DFT results

Formula  Symmetry  System  Theory  Result  measured
rhombohedral AlF₃  -  -  r2SCAN meta-GGA  theoretical density 3.24 g/cc; energy relative to the most stable decomposition products -3833 meV/atom; cohesion energy 5.43 eV per atom  density = 3.1 g/cm³ (trigonal), cohesive energy = 2067.5 kJ/mol (298 K, enthalpy of atomisation at 298.15 K)
Sn₃SbAs₂  I4/mmm, tetragonal  -  r2SCAN+rVV10  B_0 67 GPa  -
body-centered tetragonal ZnO  -  -  r2SCAN meta-GGA  lattice thermal conductivity along the most conductive direction at room temperature (BTE, r2SCAN) 28.65 W m-1 K-1; ratio of lattice thermal conductivity to coefficient of linear thermal expansion at room temperature (r2SCAN) 7.70 MW/m  -
Li2PdSi  F-43m  (331) surface  r2SCAN meta-GGA  specific surface energy 0.94 J m⁻²  -
Nd₄Zn₁₂PbSnGe₄  Pmm2, orthorhombic  -  PBEsol, quasi-harmonic to first order  α_L (directional mean, 300 K, PBEsol) 18.5 ×10⁻⁶ K⁻¹; Grüneisen γ (PBEsol, 300 K) 2.09; α_V B_T (300 K, PBEsol) 4.39 MPa/K  -
KI  P6₃/mmc, hexagonal  -  r2SCAN meta-GGA  E_f -1.69 eV per atom  KI (Fm-3m): formation enthalpy = -327.65 kJ/mol (298 K)
ZrSnO₄  Cmmm, orthorhombic  temperature: 300  r2SCAN meta-GGA  lattice thermal conductivity along the most conductive direction at room temperature (BTE, r2SCAN) 39.44 W m-1 K-1; Tr(κ_L)/3 of the isotopically pure material at room temperature (BTE, r2SCAN functional) 30.35 W m-1 K-1; four-phonon scattering fraction for heat-carrying modes at room temperature from the Boltzmann transport equation with r2SCAN 4.0 %; phonon MFP at 50% of cumulative κ_L at room temperature from the Boltzmann transport equation with r2SCAN 63.9 nm; κ_ph,a (300 K, r2SCAN BTE) 25.34 W m-1 K-1; lattice thermal conductivity along the b axis at room temperature (BTE, r2SCAN) 23.70 W m-1 K-1  -
TaVC  P3m1  -  r2SCAN meta-GGA  calculated bandgap 0.00 eV  -
CoNiP₆  C2/m, monoclinic  -  r2SCAN meta-GGA  modulus of rigidity 104 GPa; elastic modulus 251 GPa  -
RhSCl  P3̄m1, trigonal  -  HSE06 with spin-orbit coupling where it matters, at 300 K  hole density-of-states effective mass (HSE06) 1.57 m₀  -
LaSiO₂N  P4/mmm, tetragonal  -  HSE06 hybrid DFT  magnetic moment per atom 0.00 μB per atom  -
Hg₄CdGa₂S₂Cl₆  P1̄, triclinic  -  a learned potential, on a structure that the potential relaxed and DFT didn't  V_MLIP (MLIP-relaxed geometry, not DFT-relaxed) 26.73 Å³/atom; E_f (MLIP energy and geometry, not DFT-relaxed) -0.858 eV per atom; MLP-predicted formation energy with respect to competing phases for a structure relaxed by the MLP only, without DFT 48 meV/atom  -
Ca₂Cu₃Zn₈Al₆(010) surface  P1̄, triclinic  -  r2SCAN meta-GGA  specific surface energy 1.14 J m⁻²  -
HfTa₃Nb₄  Im3̄m, cubic  -  isotropic Eliashberg theory in r2SCAN  superconducting critical temperature T_c from the isotropic Eliashberg equations 15.3 K  -
layered perovskite La₂Ti₂O₇  P2₁, monoclinic  -  r2SCANh  electronic dielectric constant 4.86; lowest optical phonon frequency at Γ 37 1/cm; ω_max(Γ) with LO–TO splitting 840 1/cm  -
SnGeSi₂  I2₁2₁2₁, orthorhombic  -  r2SCAN meta-GGA  modulus of rigidity 51 GPa; elastic modulus 125 GPa  -